Computed values

formula; space group; system; theory; surface energy γ [J m⁻²]
LuOF (lutetium oxyfluoride); R-3m; (0001) facet, 12.4 Å film; SevenNet-l3i5 (machine-learned potential); 1.13